Ca6Mg2CN (P4/mmm, tetragonal), superlattice period 2 + 2 by PET-MAD-S 1.6 (machine-learned potential) => volume per atom 26.2 A^3/atom
Ir2CoNi (I-4m2, tetragonal) by GGA-PBEsol => elastic stiffness coefficient c33 535.5 GPa, elastic stiffness coefficient c44 220.1 GPa, Hill-averaged Poisson ratio 0.274, longitudinal sound speed in the polycrystalline material 5.707 km/s, vt (polycrystal) 3.186 km/s, Debye temperature derived from elastic moduli 459.2 K
LaScAg2Cd2P4 (P3m1, trigonal), superlattice period 2 + 2 by WC (remark: doubtful: it includes the strain energy of another functional's geometry) => ΔEf -0.61 eV per atom
K2NbCl2Br4 (C2/m, monoclinic) by r²SCAN => unit-cell parameter a 12.27 Å, b 7.435 Å, c 7.547 Å, D_calc 3.424 g/cc, average nearest-neighbor distance ⟨dNN⟩ 2.667 Å, cell angle beta (conventional cell) 127.7 °
PdNiIn2Bi (P3m1) by MS2 => density of electronic states g(E) within roughly 0.4 eV on either side of the Fermi level 0.489 states/eV per atom
Ti2RuIr (Fm-3m, cubic) by GGA-PBEsol => density of electronic states g(E) within roughly 0.4 eV on either side of the Fermi level 1.157 states/eV per atom
Nb4Te4SeS (Cm, monoclinic), superlattice period 1 + 1 by GGA-PBEsol => volume per atom 21.7 A^3/atom
MnFeNi4Ga2 (P4/mmm, tetragonal) by PBEsol+DMFT => largest local d moment surviving at long times in the paramagnet 3.344 μB, instantaneous d-shell moment (maximum over sites) 3.531 μB
Ag3Au3Sn2 (Pmm2), 1 + 1 superlattice by rev-vdW-DF2 (remark: doubtful: it includes the strain energy of another functional's geometry) => ΔEf -0.04 eV per atom
MnCo3Al4 (P4/mmm, tetragonal) by PET-OMat-S (machine-learned potential) => ΔEf -0.53 eV per atom
ZnHgAs2P2 (P2221), 2 + 2 superlattice by HSE => calculated Eg 0.34 eV
Ti3Mn3O (P31m, trigonal), superlattice period 1 + 1 by MACE-MPA-0 (machine-learned potential) => Debye temperature derived from elastic moduli 350.3 K